Computed values

a shorted capacitor of polar (Pca21) Hf0.5Zr0.5O2 (001) between W(110) electrodes, 8 cation planes thick, ordered alloy, bcc W strained to fit the film, abrupt single-domain model, polarization counted from cubic fluorite, with Nb in place of all the outermost cations and 1/2 O added for each outermost cation at its top interface, polarized away from the top interface by TASK on r²SCAN+rVV10 geometries (remark: not checked against measurements) -> shift in the top-electrode electron injection barrier, referenced to the stoichiometric interface 0.11 eV
(001)-oriented polar orthorhombic Hf$_{0.5}$Zr$_{0.5}$O$_2$ (space group Pca2_1) between short-circuited (110)-oriented molybdenum electrodes, 8 cation planes thick, ordered alloy, bcc Mo strained to fit the film, single domain, polarization counted from cubic fluorite, with Si in place of all the outermost cations at its top interface, polarized away from the top interface by RPBE on r²SCAN+rVV10 geometries (remark: not checked against measurements) -> shift in the top-electrode electron injection barrier, referenced to the stoichiometric interface -0.13 eV
a shorted capacitor of polar (Pca21) Hf0.5Zr0.5O2 (111) between Ru(0001) electrodes, 6 cation planes thick, ordered alloy, hcp Ru strained to fit the film, abrupt single-domain model, polarization counted from cubic fluorite, with 1/2 O removed and 1/2 N added for each outermost cation at its top interface, polarized toward the top interface by TASK on r²SCAN+rVV10 geometries (remark: not checked against measurements) -> shift in the top-electrode electron injection barrier, referenced to the stoichiometric interface -0.46 eV
tetragonal (P4mm) PbTiO$_3$(001) sandwiched between short-circuited Pt(001) electrodes, 17 cation planes thick, ending in PbO, fcc Pt strained to fit the film, abrupt single-domain model, with Sr in place of all the outermost cations at its top interface, polarized toward the top interface by RPBE on r²SCAN+rVV10 geometries (remark: not checked against measurements; carriers spilled into the film in r2SCAN+rVV10, so barriers and fields reflect a pinned band edge, not the interface) -> shift in the top-electrode electron injection barrier, referenced to the stoichiometric interface -1.04 eV